DFT results

crystal & symmetry & case & method & remark & result & experiment \\
\hline
K$_2$YBiSeS$_3$ & Pm & - & r²SCAN & - & mean S–neighbor distance (6 nearest neighbors) 3.020 Å; mean Se–neighbor distance (6 nearest neighbors) 3.068 Å & - \\
Ag$_3$AuTeSe & R3 & +0.8% biaxial strain in the (0001) plane & r²SCAN & - & E(ε) − E(0) 0.713 meV atom⁻¹; average in-plane stress (tensile positive) 0.619 GPa & - \\
CuAsSe & P$\bar{3}$m1 & - & HSE & - & lowest zone-center optical phonon frequency (negative if imaginary) 50.52 cm⁻¹ & - \\
RbMoF$_6$ & R$\bar{3}$ & - & HSE & - & lowest zone-center optical phonon frequency (negative if imaginary) -194.0 cm⁻¹ & - \\
SrAs & Immm & - & GGA-PBEsol & - & computed energy gap 0.00 eV & - \\
Ga$_2$At$_3$ & I4$_1$/amd & -1.5% biaxial strain in the (110) plane & PET-MAD-S 1.6 (machine-learned potential) & without LO-TO splitting & highest-frequency Γ mode without LO–TO splitting 123 cm⁻¹ & - \\
Rb5CuO2Te & P4/mmm & - & r²SCAN & - & average electron effective mass 0.62 m_0 & - \\
SnZrSSe$_3$ & P3m1 & - & rVV10 & - & average volume per atom 25.7 Å3/atom & - \\
ZnZr2N & R-3m & - & HSE & - & average DOS within approximately ±0.2 eV of the Fermi level 0.358 states/eV per atom; average band velocity magnitude at E$_F$ 5.141 10⁵ m/s & - \\
Mn$_2$Ge & P6$_3$/mmc & +1.5% shear strain between [0001] and [11-20] & r2SCAN+rVV10 & - & average DOS within approximately ±0.2 eV of the Fermi level 0.468 states/eV per atom; DOS spin polarization near E$_F$ -14.12 %; maximum local spin moment 3.420 μB; E(ε) − E(0) 0.563 meV atom⁻¹; shearing stress (τ) 0.882 GPa & - \\
Hf$_2$VS$_3$Se$_3$ & P3m1 & - & rVV10 & - & lowest zone-center optical phonon frequency (negative if imaginary) -167.8 cm⁻¹ & - \\
In$_6$P$_3$AsSb$_2$ & P3m1 & - & optB86b-vdW & - & computed energy gap 0.00 eV & - \\
LaAu & Cmcm & - & r2SCAN+rVV10 & - & computed energy gap 0.00 eV & - \\
BaPbF$_6$ & R$\bar{3}$ & - & r²SCAN & - & enthalpy of formation -2.97 eV atom⁻¹ & - \\
RbCsNa2SeS & Imm2 & - & DD-r2SCANH & - & computed direct band gap 4.367 eV & - \\
ZnCd3P8 & P1 & - & r²SCAN & - & m$_h$* (harmonic average over directions) 0.582 m_0; max. Γ phonon freq. (computed cell) 469.1 cm⁻¹; energy of mixing ΔE$_{mix}$ (reference states: CdP$_2$ and ZnP$_2$, both in space group Pna21) 11.22 meV atom⁻¹ & - \\
Pt$_3$Si & Pm$\bar{3}$m & - & vdW-DF-cx & - & average volume per atom 14.5 Å3/atom & - \\
FePd$_3$ & R$\bar{3}$m & - & r²SCAN & - & unit-cell parameter a 5.461 Å; c lattice constant 6.685 Å; calculated density 10.82 g/cc; average nearest-neighbor distance 2.730 Å; mean Fe–neighbor distance (12 nearest neighbors) 2.730 Å & - \\
IBrCl2 & P-1 & at 8 GPa & MACE-MPA-0+D3(BJ) (machine-learned potential) & without LO-TO splitting & highest-frequency Γ mode without LO–TO splitting 319 cm⁻¹ & - \\
Sc$_2$Mn$_2$Ni$_3$Ru & Fmmm & - & r²SCAN & - & average DOS within approximately ±0.2 eV of the Fermi level 0.389 states/eV per atom; DOS spin polarization near E$_F$ -14.87 %; maximum local spin moment 3.936 μB & - \\
CsAuZnSe2 & Cmme & +3.38% shear strain between [001] and [100] & r²SCAN & without LO-TO splitting & highest-frequency Γ mode without LO–TO splitting 227 cm⁻¹ & - \\
CdCuO$_2$ & I$\bar{4}$2d & - & MACE-MPA-0 (machine-learned potential) & - & enthalpy of formation -0.80 eV atom⁻¹ & - \\
BaHfSbP & Cm & - & r²SCAN & - & enthalpy of formation -1.09 eV atom⁻¹ & - \\
Cd$_8$Se$_3$Te$_5$ & P3m1 & - & r²SCAN & - & lowest zone-center optical phonon frequency (negative if imaginary) 15.11 cm⁻¹; κ$_l$,avg (300 K) 3.454 W/mK; κ$_L$ (⊥ c, 300 K) 3.601 W/mK; lattice thermal conductivity in the c direction at 300 K 3.160 W/mK; average lattice thermal conductivity of the isotopically pure crystal at 300 K 3.495 W/mK & - \\
Ge$_5$Si & I$\bar{4}$m2 & - & r²SCAN & - & unit-cell parameter a 3.982 Å; c lattice constant 16.89 Å; calculated density 4.854 g/cc; average nearest-neighbor distance 2.431 Å & - \\
Ca$_4$S$_3$Se & P4/mmm & - & r²SCAN & - & computed direct band gap 2.673 eV & - \\
InGa4N5 & R3m & - & GFN1-xTB (tight binding) & - & bulk modulus K 94 GPa & - \\
MgLaCu2 & Fm-3m & +1.2% biaxial strain in the (111) plane & HSE12s & - & computed energy gap 0.00 eV & - \\
Cu$_2$ZnSnSe$_4$ & Pmn2$_1$ & - & r²SCAN & - & enthalpy of formation -0.46 eV atom⁻¹ & Cu2ZnSnSe4 (I-4): formation enthalpy -391.91 kJ/mol (298 K, calorimetry from elements) \\
NaLiCa$_2$AsP & Pm & - & HSEsol & - & average volume per atom 24.6 Å3/atom & - \\
TaPt$_2$Cu & Pmmm & - & EAM (force field) & without LO-TO splitting & highest-frequency Γ mode without LO–TO splitting 198 cm⁻¹ & - \\
SnTiTe$_4$ & P2/m & at 1.5 GPa & r²SCAN & - & average DOS within approximately ±0.2 eV of the Fermi level 0.390 states/eV per atom & - \\